Calculated properties

When TaPd [P4/mmm] is calculated with PBEsol+DMFT, the largest lasting magnetic moment of any d shell in the paramagnetic regime is 0.022 μ_B, the max. instantaneous d moment is 0.827 μ_B and the quasiparticle mass enhancement 1/Z is 1.011.

When Sr3InO [#221] (ε_biax = -2% in the (001) plane) is calculated with r²SCAN, the mean atomic volume is 27.8 Å3/atom.

When LiIn2SbTe2 [#119] (ε_biax = +1.5% in the (110) plane) is calculated with HSE (remark: without LO-TO splitting), the ω_max(Γ) is 297 1/cm.

We ran HSE on KAu2PSe4 [I222] (at 1.5 GPa) and found that its calculated electronic band gap is 1.57 eV.

We ran r²SCAN on LaPdSi [#187] (uniaxially strained by +2.4% along [1-100], zero transverse strain) (remark: without LO-TO splitting) and found that its ω_max(Γ) is 280 1/cm.

We ran PET-OMat-S+D3(BJ) (machine-learned potential) on AgSnP [#160] and found that its bulk elastic modulus is 46 GPa.

We ran GGA-PBEsol on Li3TaS4 [P-43m] and found that its mean atomic volume is 27.3 Å3/atom.

We ran r²SCAN+D3(BJ)-ATM on Ag2ZrF6 [#162] and found that its formation enthalpy is -2.75 eV/atom.

When Ta3W5 [#25] is calculated with PET-OMAD-S (machine-learned potential), the formation enthalpy is 0.04 eV/atom.

When Ba3AsBr3 [#221] is calculated with GGA-PBEsol (remark: without LO-TO splitting), the ω_max(Γ) is 114 1/cm.

When MgIr2Ga [#123] (+1.5% (100) biaxial strain, out-of-plane dimension fixed) is calculated with HSE, the calculated electronic band gap is 0.00 eV.

When ordered TiTa0.5Nb0.5Ge2As2 [#107] is calculated with HSE, the formation enthalpy is -0.58 eV/atom.